Computed values

Q: What does PET-OMat-S (machine-learned potential) give for Mo3Co3Ge2Si2 (space group #6)?
A: The formation energy is -0.19 eV per atom.

Q: What does DFT (PBEsol) give for the (10-10) surface of GeTe (space group P63/mmc) (14.7 Å film) (remark: doubtful)?
A: The near-Fermi-level density of states (DOS, window half-width ≈ 0.2 eV) is 0.170 states/eV per atom.

Task: estimate the r2SCAN meta-GGA result for a (100)-oriented Pt2SnSi surface (space group #31) (thickness t = 7.2 Å) (remark: doubtful: it includes the strain energy of another functional's geometry).
Answer: E_surf 1.28 J m-2

Task: estimate the rev-vdW-DF2 result for a two-dimensional structure of GeSb2Se2Te2 (space group #160) (2L).
Answer: mean nearest-neighbor separation 2.889 Å, height difference Δz between the highest and lowest atoms 23.49 Å and average interlayer spacing 13.02 Å

Q: What does DFT (PBEsol) give for Cu substituting for Co in CoP3 (space group Im-3) (1 in 8)?
A: The lattice parameter a is 7.676 Å, the doped-site bond distance d_avg, averaged over the 6 nearest neighbours is 2.304 Å and the ΔV/V (per-atom volumes) is 1.458 %.

Task: estimate the DFT (PBE) result for a (100)-oriented LaSi2NbO8 surface (space group #119) (thickness t = 3.5 Å).
Answer: mean nearest-neighbor separation 1.732 Å, slab thickness between the outermost nuclei 2.612 Å and minimum nearest-neighbour distance 1.616 Å

Task: estimate the optB88-vdW result for a (010)-oriented HfTiSi2 surface (space group #11) (thickness t = 5.6 Å).
Answer: near-Fermi-level density of states (DOS, window half-width ≈ 0.2 eV) 0.497 states/eV per atom

Q: What does DFT (PBE) give for a (10-10)-oriented Pd2In3 surface (space group #164) (thickness t = 4.0 Å)?
A: The WF is 4.10 eV.

Q: What does DFT (PBE) give for a (11-20)-oriented TlAlPAs surface (space group #156) (thickness t = 8.2 Å) (remark: doubtful: it includes the strain energy of another functional's geometry)?
A: The E_surf is 0.42 J m-2.

Task: estimate the DFT (PBEsol) result for Al substituting for Ga in GaAs (space group #156) (1/18 substitution) (remark: doubtful).
Answer: substitutional energy -0.25 eV

Q: What does DFT-LDA give for a (110)-oriented MgV2O6 surface (space group #12) (thickness t = 13.0 Å)?
A: The electron affinity (EA) is 5.51 eV.

Q: What does MS2 give for a neutral Ge vacancy in KAgGeF6 (space group #216) (36-atom supercell)?
A: The calculated max. energy gap near E_F is 3.153 eV and the calculated highest occupied to lowest unoccupied eigenvalue gap is 0.000 eV.

Task: estimate the DFT (PBEsol) result for a (10-10)-oriented CuSe surface (space group #194) (thickness t = 13.4 Å).
Answer: E_surf 0.72 J m-2

In experiments on Sb (R-3m), the work function is 4.63 eV.
Q: What does DFT (PBEsol) give for the (11-20) surface of rhombohedral Sb (space group R-3m) (4.3 Å film)?
A: The WF is 4.29 eV.

Task: estimate the DFT (PBEsol) result for a neutral Zr vacancy in Zr3Hg (space group #223) (32-atom supercell, Hg-rich conditions).
Answer: formation energy E_f 2.31 eV

Q: What does r²SCAN+SOC give for a two-dimensional structure of WMoTe4 (space group #31) (4L)?
A: The WF is 4.49 eV.

Task: estimate the optB86b-vdW result for a (010)-oriented slab of NaO2 (roughly 8 Å in thickness, outermost O sites occupied by S) (remark: doubtful).
Answer: near-Fermi-level density of states (DOS, window half-width ≈ 0.2 eV) 0.628 states/eV per atom

Task: estimate the MACE-MPA-0 (machine-learned potential) result for Mg3SiGe2N3P3 (space group #157).
Answer: modulus of rigidity (Hill average) 41.13 GPa, E_VRH 108.6 GPa, highest zone-center phonon frequency of the computed cell 845.4 cm^-1, ν_H 0.321, v_L (polycrystal) 6.926 km s⁻¹ and S-wave velocity of the polycrystalline material 3.558 km s⁻¹

Q: What does DFT (PBEsol) give for Sc2GaAlSe6 (space group #146)?
A: The density is 4.911 g cm⁻³, the mean nearest-neighbor separation is 2.575 Å, the lattice parameter a is 6.594 Å, the c lattice constant is 17.79 Å and the average distance between Sc and its 6 nearest neighbours is 2.680 Å.

As measured, bulk HfO2 (phase not stated) has a band gap of 5.68 eV.
Task: estimate the HSE06@PBE result for a (100)-oriented o-HfO2 surface (space group #29) (thickness t = 10.4 Å).
Answer: calculated electronic band gap 5.99 eV

In experiments on GaSe (phase not stated), the electron affinity is 3.35 eV.
Task: estimate the optB86b-vdW result for a two-dimensional structure of 2H beta-GaSe (1L nanosheet).
Answer: electron affinity (EA) 4.03 eV

Task: estimate the DFT (PBEsol) result for P substituting for Se (site 2 of 3) in ZnCr2O2Se2 (space group #8) (1/8 substitution).
Answer: substitutional energy 0.98 eV

Task: estimate the MACE-MPA-0 (machine-learned potential) result for Bi substituting for V in VNb2CN2 (space group P-6m2) (1 in 4).
Answer: substitutional energy 5.52 eV

Q: What does SevenNet-l3i5 (machine-learned potential) give for the (110) surface of LiInO2 (space group I41/amd) (9.2 Å film)?
A: The E_surf is 1.30 J m-2.

Task: estimate the DFT (PBE) result for a (010)-oriented Al2InGa2P3As2 surface (space group #8) (thickness t = 6.0 Å).
Answer: electron affinity (EA) 4.82 eV

Task: estimate the PBE+D3(BJ) result for Ti2WMoSe4Te3S (space group #6).
Answer: formation energy -0.64 eV per atom

Task: estimate the DFT (PBE) result for a neutral Cu-on-Al antisite (15-fold site) in Cu2InAl3 (space group #42) (36-atom supercell).
Answer: mean outward relaxation of the nearest neighbours around the defect -0.017 Å and maximum host-atom displacement 0.316 Å

Q: What does DFT (PBE) give for a (110) film of IrCuAl2 (about 8 Å thick, with Ti for the outermost Al)?
A: The near-Fermi-level density of states (DOS, window half-width ≈ 0.2 eV) is 0.645 states/eV per atom and the highest spin magnetic moment among all atomic sites is 0.004 μ_B.

Q: What does DFT (PBEsol) give for a (10-10)-oriented Hf3Sb2S3 surface (space group #189) (thickness t = 18.8 Å)?
A: The E_surf is 1.29 J m-2.

Task: estimate the PET-OMat-S (machine-learned potential) result for Ti2WVO8 (space group Cm).
Answer: volume 12.9 Å^3/atom

As measured, LiNbO3 (R3c) has an electron affinity of 1.5 eV.
Q: What does HSE06@PBE give for the (11-20) surface of ferroelectric LiNbO3 (space group R3c) (7.7 Å film)?
A: The electron affinity (EA) is 3.57 eV.

Q: What does DFT (PBEsol) give for Ga substituting for Ti in Sr2HfTiO6 (space group #87) (1/4 substitution)?
A: The lattice parameter a is 5.614 Å, the c lattice constant is 8.029 Å, the doped-site bond distance d_avg, averaged over the 6 nearest neighbours is 1.982 Å and the ΔV/V (per-atom volumes) is 0.336 %.